Simulation summary

An O atom (bonded to 2 Ga and 1 Zn; 2.81 Å from the defect) at interstitial H (charge -1; as a hydroxyl; nearest metals Zn at 2.5 Å, Ga at 2.7 Å, Zn at 2.7 Å, In at 2.8 Å and Zn at 2.8 Å) in amorphous InGaZnO4 was studied in HSE06 on r2SCAN geometries (remark: such values missed their lab check; a learned potential made the glass; metals trap two of the electrons, and in HSE06 such forms are almost never as stable as charge +1; includes a lasting rearrangement of the glass), where its quadrupole coupling C_Q of ¹⁷O equals 5.69 MHz.